Computed values

According to r2SCAN, orthorhombic Ag$_6$NiMg$_5$ (Immm, no. 71) has a plasma frequency of 6.29 eV, a rms Fermi velocity of 8.19 ×10⁵ m/s, a resistivity times mean free path of 10.9 ×10⁻¹⁶ Ω m², a lowest plasma frequency of 5.94 eV, a highest plasma frequency of 6.71 eV and a resistivity times mean free path along best axis of 9.74 ×10⁻¹⁶ Ω m².
At the r2SCAN level, tetragonal Al$_4$Nb$_2$Sc (I4/mmm, no. 139) shows a plasma frequency of 3.67 eV, a rms Fermi velocity of 5.03 ×10⁵ m/s, a resistivity times mean free path of 19.1 ×10⁻¹⁶ Ω m², a lowest plasma frequency of 3.59 eV, a highest plasma frequency of 3.83 eV and a resistivity times mean free path along best axis of 17.5 ×10⁻¹⁶ Ω m².
At the r2SCAN level, monoclinic AuY$_6$Se$_3$S$_2$ (C2/m, no. 12) shows a plasma frequency of 2.38 eV, a rms Fermi velocity of 3.72 ×10⁵ m/s, a resistivity times mean free path of 35.2 ×10⁻¹⁶ Ω m², a lowest plasma frequency of 2.21 eV, a highest plasma frequency of 2.50 eV and a resistivity times mean free path along best axis of 31.9 ×10⁻¹⁶ Ω m².
At the r2SCAN+rVV10 level, orthorhombic BiSnY (Cmcm, no. 63) shows a plasma frequency of 5.38 eV, a rms Fermi velocity of 9.80 ×10⁵ m/s, a resistivity times mean free path of 18.5 ×10⁻¹⁶ Ω m², a lowest plasma frequency of 2.77 eV, a highest plasma frequency of 6.47 eV and a resistivity times mean free path along best axis of 13.9 ×10⁻¹⁶ Ω m².
According to r2SCAN, Mn2CrSi (Fm-3m) has a plasma frequency of 3.88 eV, a rms Fermi velocity of 2.83 ×10⁵ m/s, a resistivity times mean free path of 11.3 ×10⁻¹⁶ Ω m² and a spin polarisation of current of 0.0 %.
At the r2SCAN level, NiPd2Pt (C2/m) shows a plasma frequency of 5.47 eV, a rms Fermi velocity of 4.24 ×10⁵ m/s, a resistivity times mean free path of 8.86 ×10⁻¹⁶ Ω m², a lowest plasma frequency of 4.53 eV, a highest plasma frequency of 6.48 eV and a resistivity times mean free path along best axis of 6.56 ×10⁻¹⁶ Ω m².
According to r2SCAN, orthorhombic Ni$_3$Ta$_2$B$_2$ (Cmmm, no. 65) has a plasma frequency of 3.35 eV, a rms Fermi velocity of 3.34 ×10⁵ m/s, a resistivity times mean free path of 15.8 ×10⁻¹⁶ Ω m², a lowest plasma frequency of 1.91 eV, a highest plasma frequency of 4.17 eV and a resistivity times mean free path along best axis of 10.6 ×10⁻¹⁶ Ω m².
At the r2SCAN level, orthorhombic Al$_2$PtPdLa$_2$ (Pmc2$_1$, no. 26) shows a plasma frequency of 2.36 eV, a rms Fermi velocity of 3.42 ×10⁵ m/s, a resistivity times mean free path of 34.2 ×10⁻¹⁶ Ω m², a lowest plasma frequency of 1.82 eV, a highest plasma frequency of 2.74 eV and a resistivity times mean free path along best axis of 29.5 ×10⁻¹⁶ Ω m².